| Formula | System | Theory | Remark | per-molecule reaction energy ΔE_r (from the uncoated surface and gaseous reactant, ΔE_r < 0 favorable) [eV] | Reaction energy per unit area relative to the uncoated surface and gas-phase molecules (negative = favorable) [eV/nm²] |
|---|---|---|---|---|---|
| clean Cu(111) | ordered monolayer of the thiol C11H24S (R-SH → RS* + ½ H2, R = undecyl), 5.21 molecules/nm², 2 per cell | rev-vdW-DF2 | not checked against measurements; without the metal adatoms that real thiolates bind | -1.97 | -10.2 |